Simulation summary

| Formula | Symmetry | System | Functional | Remark | Aluminum-27 A-tensor principal value closest to zero [MHz] | Aluminum-27 A-tensor principal value ranked second by magnitude [MHz] | ²⁷Al principal hyperfine constant Aii (largest in magnitude) [MHz] |
|---|---|---|---|---|---|---|---|
| wurtzite AlN | P63mc | Ga on Al's site next to a vacancy of N, charge -2, spin 1/2, about Cs symmetry, nucleus: Al with 3 N at 1.94 to 1.96 Å, 2.71 Å from the atom with the most spin, mean of 2 alike | HSE06 hybrid DFT | the isotropic part lacks core polarization | 311 | 325 | 377 |